According to mTASK, the Ba₂NiGe (112̄0) surface in R3m, No. 160 (thickness t = 8.5 Å) has an electronic DOS in a window of about ±0.2 eV centered on the Fermi energy of 0.851 states/eV per atom.
According to HISS, the MnNi₂Zn (110) surface in Fm3̄m, No. 225 (thickness t = 6.0 Å) has an electronic DOS in a window of about ±0.2 eV centered on the Fermi energy of 0.259 states/eV per atom and a maximum local spin moment of 4.319 μ_B.
At the PBEsol level, the BaCaSi (010) surface in Pnma, No. 62 (thickness t = 12.5 Å) shows an E_surf of 0.73 J m⁻².
At the HSE06 level, a neutral missing vanadium atom (Va_V) in Zr₂VCo₃ in R3̄m, No. 166 (24-atom supercell, referenced to the pure elements) (remark: doubtful: it includes the strain energy of another functional's geometry) shows a defect formation energy of 2.55 eV.
At the N12 level, AgCuIn₂Te₂S₂ in Fmm2, No. 42 shows a mixing energy relative to AgCuIn₂S₄ and AgCuIn₂Te₄ in the I4̄2m structure of 44.05 meV atom⁻¹.
At the r2SCAN level, a neutral Cu interstitial in Zr2TiS6 in P-3m1 (36-atom cell, from the pure elements) (remark: doubtful: it includes the strain energy of another functional's geometry) shows a defect formation energy of 0.12 eV.
At the PBEsol level, Sb substituting for Ge in Cu9Al2Ge in P4/mmm (1 in 4) shows an electronic DOS in a window of about ±0.4 eV centered on the Fermi energy of 0.304 states/eV per atom.
At the HSE06 level, the RbAlPH (112̄0) surface in P6₃mc, No. 186 (thickness t = 4.0 Å) shows a theoretical band gap of 3.05 eV.
At the HISS level, the InGa₂AlO₆ (001) surface in C2/c, No. 15 (thickness t = 5.2 Å) shows a theoretical min. direct gap of 4.359 eV.
At the SevenNet-0 (machine-learned potential) level, AgCuF₆ in R3̄, No. 148 shows a single-crystal elastic constant C44 of 22.49 GPa, a Poisson's ratio (Hill) of 0.228, a longitudinal sound velocity vl (polycrystalline) of 3.057 km s⁻¹, a vt (polycrystal) of 1.815 km s⁻¹ and a Debye temperature from elastic constants of 243.9 K.
At the HSE06 level, the (110) surface of FeRhPdZn in F-43m (4.2 Å film) shows a net magnetization of 1.05 μB/atom.
According to PBEsol+DMFT, Ni substituting for Al in delafossite CuAlO2 in R-3m (1 in 7) has a maximum dynamically screened moment of a d shell in the paramagnetic state of 1.800 μ_B and a maximum equal-time d-shell moment of 1.852 μ_B.
At the MS1 level, the MoRu₆ (001) surface in C2/m, No. 12 (thickness t = 11.9 Å) shows a work function of 4.18 eV.
According to TM, Te replacing I (TeI) in AgCu₂I₄ in I4̄, No. 82 (1 out of 20) has an electronic DOS in a window of about ±0.4 eV centered on the Fermi energy of 0.768 states/eV per atom.
At the OFR2 level, Pd replacing Rh (PdRh) in NbRhPtCu in I4̄m2, No. 119 (1 out of 8) shows an electronic DOS in a window of about ±0.4 eV centered on the Fermi energy of 0.426 states/eV per atom.
According to mBEEF, neutral antisite W on the Ta sublattice (WTa) (next to 8 Ta) in Ta₇W₅ in Cmmm, No. 65 (24 atoms per supercell) has an electronic DOS in a window of about ±0.4 eV centered on the Fermi energy of 0.771 states/eV per atom.
At the r2SCAN level, a neutral native Pd interstitial (Pdᵢ) in CaSc₂Pd₂ in P4/mbm, No. 127 (30-atom supercell, referenced to the pure elements) shows a defect formation energy of -0.93 eV.
According to r2SCAN, Na substituting for Ca (site 3 of 3) in breyite (CaSiO3) in P-1 (1 in 6) has a substitution energy of 5.32 eV.
At the r2SCAN level, the AuIn₈Bi₂ (100) surface in C2/m, No. 12 (thickness t = 8.5 Å) (remark: doubtful: it includes the strain energy of another functional's geometry) shows an E_surf of 0.35 J m⁻².
At the MACE-MPA-0 (machine-learned potential) level, RuIrCo₂Zn₁₂ in Fmm2, No. 42 shows an E_form of -0.09 eV atom⁻¹.
According to WC, Mo substituting for W in HfWSi in Pnma (25% Mo) has an electronic DOS in a window of about ±0.4 eV centered on the Fermi energy of 0.418 states/eV per atom.
At the PBEsol level, the SrSnS₂ (010) surface in P2₁/m, No. 11 (thickness t = 6.2 Å) shows a theoretical band gap of 0.61 eV.
According to r2SCAN, the Rh₃NiGa₂ (110) surface in P4/mmm, No. 123 (thickness t = 6.3 Å) has an electronic DOS in a window of about ±0.2 eV centered on the Fermi energy of 0.511 states/eV per atom, a degree of spin polarisation around EF of -23.51 % and a maximum local spin moment of 1.145 μ_B.
According to r2SCAN, neutral antisite Ti on the In sublattice (TiIn) in Ti₃In in Pm3̄m, No. 221 (32 atoms per supercell) has an electronic DOS in a window of about ±0.4 eV centered on the Fermi energy of 1.250 states/eV per atom.